* PtRh2Ni3Al6 (Pmm2): AM05 density of states within about 0.4 eV of the Fermi level 0.458 states/eV per atom
* ordered Hf0.75Zr0.25Mo2 (R3m), -0.8% equibiaxial strain in (0001): PBEsol density of states within about 0.4 eV of the Fermi level 0.593 states/eV per atom, energy relative to the unstrained cell 2.201 meV/atom, mean in-plane stress, positive in tension -2.482 GPa